| Crystal | Symmetry | Case | Theory | Result |
|---|---|---|---|---|
| Cu₂GaBSe₄ | I-4 | at 600 K | DFT (r2SCAN) | lattice thermal conductivity κ_L 2.5 W m⁻¹ K⁻¹; monoisotopic lattice thermal conductivity 2.5 W m⁻¹ K⁻¹; κ_L at 100 nm grain size 1.6 W m⁻¹ K⁻¹; lattice thermal diffusivity 1.2 mm²/s; constant-volume volumetric heat capacity ρc_v 2.09 MJ/(m³ K); anharmonic phonon linewidth as a percentage of phonon frequency (weighted by heat capacity) 4.5 |
| Rb₂CoS₂ | Ibam | - | r²SCAN+rVV10 | maximum phonon frequency 319 cm⁻¹; highest Γ-point LO phonon wavenumber 319 cm⁻¹; ⟨ω_ph⟩ 146 cm⁻¹; first-moment Debye temperature 280 K; maximum phonon gap width Δω_max 77 cm⁻¹; ZPVE 27.2 meV atom⁻¹ |
| MnB₄ (manganese tetraboride) | Pnnm | - | DFT (r2SCAN) | direction-averaged coefficient of linear thermal expansion (CLTE) at room temperature 5.0 ppm/K; mean α_L (300–1000 K) 7.5 ppm/K; fully quasi-harmonic thermal expansion coefficient at room temperature 5.1 ppm/K; mode-averaged Grüneisen parameter ⟨γ⟩ at room temperature 1.23; thermal pressure coefficient γ_V at room temperature 4.0 MPa/K; ΔV_ZP/V_static 1.10 % of volume |
| Mg₃ZnSe₄ | P-43m | electrons | HSE06 with spin–orbit coupling | peak relaxation-time-normalized power factor at room temperature 1.8 ×10¹⁰ W/(m K² s); peak relaxation-time-normalized power factor at 600 K 4.9 ×10¹⁰ W/(m K² s); peak relaxation-time-normalized power factor at 900 K 8.7 ×10¹⁰ W/(m K² s) |